Task: estimate the r2SCAN+U result for rhombohedral YMn₃(BO₃)₄ (R3) (at 300 K).
Answer: cubic forces at classical thermal displacements percent of harmonic 13, four phonon percent of heat carrying phonons scattering 6 and tunnelling percent of conductivity 16